Simulation summary

crystal; space group; case; expt.; theory; remark; result
Al2Cu; C2/m; -; -; GGA-PBE; -; density of states N(E) averaged over approximately E_F ± 0.2 eV 0.289 states/eV per atom
trigonal SnC (tin monocarbide); No. 156; (11-20) slab, 3.5-Å-thick slab; -; LDA; -; E_vac − E_CBM 4.2 eV
rhombohedral HfMgP2; No. 166; germanium substitutional on phosphorus, site fraction 1/14; -; LDA; -; density of states N(E) averaged over approximately E_F ± 0.4 eV 0.247 states/eV per atom
tetragonal PdIrGe; No. 129; aluminum substitutional on germanium, site fraction 1/8; -; r²SCAN; -; "a-axis length 3.903 Å; lattice constant c 6.214 Å; average of the 5 shortest interatomic distances from the doping site 2.489 Å; relative change in volume per atom -0.039 %"
monoclinic PdRuGe2 (100); No. 4; 9.8-Å-thick slab; -; GGA-PBE; doubtful: the gap is so narrow that the bands may be crossed or inverted; calculated E_g 0.1 eV
trigonal Al5InN6; No. 156; neutral vacancy on the aluminum sublattice (site 2 of 5), 48-atom simulation cell; -; LDA; -; "average displacement of first-nearest-neighbor atoms away from the defect site 0.175 Å; greatest distance moved by any host atom 0.269 Å"
trigonal AlAgCo; No. 156; -; -; GGA-PBEsol; -; "density of states N(E) averaged over approximately E_F ± 0.4 eV 0.772 states/eV per atom; spin polarization ratio near the Fermi energy -39.90 %; maximum local spin moment 1.013 Bohr magnetons"
zinc-blende indium monoantimonide (110); -; 7.0-Å-thick slab; electron affinity 4.59 eV (single crystal, (110) face, photoelectric threshold minus gap); TPSS; -; E_vac − E_CBM 4.3 eV
monoclinic NiWO4 (nickel tungsten oxide); No. 13; (001) slab, 9.8-Å-thick slab; bulk NiWO4 (wolframite, P2/c): band gap 2.97 eV; GGA-PBEsol; -; calculated E_g 0.3 eV
ordered Mg0.5Zn0.5O; -; thin film exposing the (001) face, ~11 Å thick, outermost Zn replaced by Cu; -; GGA-PBEsol; -; "mean distance to the closest neighbouring atom 2.101 Å; out-of-plane distance between the outermost atoms 8.608 Å; first-neighbor distance from a substitutional site to the film's host atoms 2.118 Å"
rock-salt lanthanum monoantimonide; -; neutral vacancy on the lanthanum sublattice, 32-atom simulation cell; -; r²SCAN; -; "average displacement of first-nearest-neighbor atoms away from the defect site 0.049 Å; greatest distance moved by any host atom 0.049 Å"
orthorhombic ordered SrCaSn0.5Ge0.5; No. 31; -; -; revTPSS; -; electron band mass 0.21 m_0
brucite H2MgO2; P-3m1; sheet, 4 layers; -; vdW-DF-cx; -; E_vac − E_CBM 1.6 eV
epsilon-Fe2N-type tungsten hemicarbide; -; phosphorus substitutional on carbon (site 2 of 2), site fraction 1/9; -; GGA-PBE; -; "a-axis length 5.317 Å; lattice constant c 4.801 Å; average of the 6 shortest interatomic distances from the doping site 2.319 Å; relative change in volume per atom 3.156 %"
wurtzite CdTe; P63mc; (11-20) surface, 9.2 Å film; CdTe (F-43m): ionisation energy 5.8 eV; LDA; -; ionization potential 5.6 eV
romarchite (tin(II) oxide); -; 2D sheet, N = 3 layers; SnO (P4/nmm): electron affinity 3.8 eV (printed film about 4 nm thick, UPS); LDA; -; E_vac − E_CBM 4.0 eV
trigonal AlB2P2As (11-20); No. 156; 7.0-Å-thick slab; -; r²SCAN+D3(BJ); -; E_vac − E_CBM 4.6 eV
rhombohedral AlGaO3 (0001); No. 148; 13.4-Å-thick slab; -; WC; -; E_vac − E_CBM 3.1 eV
CuInAl; F-43m; (110) surface, 6.5 Å film; -; GGA-PBE; -; "mean distance to the closest neighbouring atom 2.630 Å; vertical distance between the film's topmost and bottommost nuclei 4.715 Å; minimum nearest-neighbour distance 2.598 Å"
orthorhombic TiZrN; No. 65; -; -; PET-OMAD-S (machine-learned potential); -; bulk elastic modulus 183 GPa
GaAl6; C2/m; neutral Ga-on-Al antisite (next to 10 Al and 2 Ga), 35-atom cell; -; GGA-PBEsol; -; "average displacement of first-nearest-neighbor atoms away from the defect site 0.009 Å; greatest distance moved by any host atom 0.019 Å"
tetragonal Al9Nb3Ti4; No. 123; vanadium substitutional on titanium (site 2 of 3), site fraction 1/8; -; GGA-PBEsol; -; substitution energy E_sub 0.4 eV
monoclinic W9Ge6Si10Sb2; No. 8; short dopant–dopant distance; -; GGA-PBE; -; "density of states N(E) averaged over approximately E_F ± 0.4 eV 0.253 states/eV per atom; pair interaction energy E_int (negative values indicate attraction) -0.166 eV"
Ga2Al2SbPAs2; Fmm2; -; -; HSE; -; "calculated max. energy gap near E_F 1.543 eV; calculated highest occupied to lowest unoccupied eigenvalue gap 1.543 eV"
rhombohedral CrTiC2 (11-20); No. 166; 5.9-Å-thick slab; -; r²SCAN; -; γ_surf 2.9 J/m^2
BaNi2P2; I4/mmm; (100) surface, 7.9 Å film; -; LDA; doubtful: it includes the strain energy of another functional's geometry; γ_surf 1.0 J/m^2
trigonal CuNiCo (11-20); No. 156; 6.2-Å-thick slab; -; GGA-PBEsol; -; calculated E_g 0.0 eV
Ga3As2Sb; Imm2; (010) surface, 6.2 Å film; -; PBEsol+D3(BJ); doubtful: it includes the strain energy of another functional's geometry; γ_surf 1.0 J/m^2
InAlAsSb; R3m; -; -; GGA-PBE; -; "a-axis length 4.364 Å; lattice constant c 21.63 Å"
wurtzite HgSe; P63mc; (11-20) surface, 10.9 Å film; -; PET-MAD-S 1.6 (machine-learned potential); -; γ_surf 0.2 J/m^2
orthorhombic Ni2SrAs2; No. 69; -; -; PBE+D2; -; density of states N(E) averaged over approximately E_F ± 0.4 eV 0.653 states/eV per atom
ε-FeSi-type nickel monosilicide; -; copper substitutional on nickel, 25% Cu substitution; -; LDA; -; density of states N(E) averaged over approximately E_F ± 0.4 eV 0.426 states/eV per atom